Calculated properties

compound & space group & system & method & heat-carrier mean free path (median) [nm] & median speed of heat-carrying phonons [km s⁻¹] & median phonon scattering time for heat-carrying modes [ps] \\
\hline
monoclinic SrZrSi$_2$O$_7$ & P2$_1$/c & at T = 300 K & DFT (r2SCAN) & 44 & 3.2 & 11 \\
CaZnSiO4·H2O & Cc & at 300 K & DFT (r2SCAN) & 42 & 3.4 & 10 \\
α-PbAlO(BO$_3$) & - & at T = 300 K & DFT (r2SCAN) & 42 & 2.3 & 19 \\
La2CrO2Se2 & P-1 & at 300 K & DFT (r2SCAN) & 14 & 2.2 & 6.5 \\
tetragonal Cs$_4$Mn$_3$Cl$_{10}$ & I4/mmm & at T = 300 K & r²SCAN+U+rVV10 & 7.5 & 1.8 & 4.2 \\
rhombohedral ordered In$_{1.5}$Al$_{0.5}$O$_3$ & R$\bar{3}$ & at T = 600 K & DFT (r2SCAN) & 54 & 3.3 & 13 \\
monoclinic K$_4$Fe$_2$O$_5$ & P2$_1$/c & at T = 300 K & r²SCAN+U & 15 & 2.5 & 5.4 \\
MgAlCrO4 & Imma & at 300 K & r²SCAN+U & 130 & 5.1 & 25 \\
rhombohedral magnesium hexafluorostannate & R$\bar{3}$ & at T = 300 K & DFT (r2SCAN) & 19 & 2.7 & 6.3 \\
scheelite-type potassium metaperiodate & - & at T = 300 K & DFT (r2SCAN) & 9.8 & 1.8 & 4.6 \\
tetragonal ordered AgGa$_{0.5}$Al$_{0.5}$Se$_2$ & I$\bar{4}$ & at T = 300 K & r²SCAN+rVV10 & 4.4 & 1.3 & 3.9 \\
monoclinic Sr$_2$ZnSbP & P2$_1$/m & at T = 300 K & r²SCAN+rVV10 & 19 & 1.9 & 9.7 \\